Computed values

PdAuCuSn<sub>2</sub> (#156) by PBEsol (remark: without LO-TO splitting) -> highest optical phonon frequency at Γ 202 cm-1